At the MACE-MPA-0 (machine-learned potential) level, Zn2LaSbO6 [R-3] (remark: without LO-TO splitting) shows a highest zone-center phonon of 638 cm-1. According to PET-OMat-S (machine-learned potential), CuAu-ordered Ga₀.₅Al₀.₅N (-2% uniaxial strain along [001]) (remark: without LO-TO splitting) has a highest zone-center phonon of 672 cm-1. According to PBEsol, AgIn [P4/mmm, no. 123] (-0.5% biaxial strain in the (100) plane) (remark: without LO-TO splitting) has a highest zone-center phonon of 127 cm-1. At the MACE-MPA-0 (machine-learned potential) level, ordered CoGa₀.₆Al₀.₄ [R3̄m, no. 166] (remark: without LO-TO splitting) shows a highest zone-center phonon of 313 cm-1. At the WC level, ordered Mg₀.₅Zn₀.₅Se₀.₅Te₀.₅ [Pmm2, no. 25] (+1.5% biaxial strain in the (001) plane) (remark: without LO-TO splitting) shows a highest zone-center phonon of 274 cm-1. According to MACE-MPA-0 (machine-learned potential), AlGaCO [R3m] (at 10 GPa) (remark: without LO-TO splitting) has a highest zone-center phonon of 725 cm-1. According to PBEsol, a two-dimensional (2D) nanosheet of Bi₂GeTe₄ (remark: without LO-TO splitting) has a highest zone-center phonon of 157 cm-1. At the PET-OMat-S (machine-learned potential) level, BiO₃Sc [R3c, no. 161] (on the lattice of BiFeO3) (remark: without LO-TO splitting) shows a highest zone-center phonon of 696 cm-1. According to PBEsol, BaSnHf2O6 [P4/mmm] (remark: without LO-TO splitting) has a highest zone-center phonon of 771 cm-1. According to PET-OMat-S (machine-learned potential), cubic NNi₄ (remark: without LO-TO splitting) has a highest zone-center phonon of 552 cm-1. According to PBE, Ca2CuBiO4 [P4/mmm] (remark: without LO-TO splitting) has a highest zone-center phonon of 512 cm-1. At the PBE level, F₄LuRb [R3̄m, no. 166] (remark: doubtful; without LO-TO splitting) shows a highest zone-center phonon of 453 cm-1.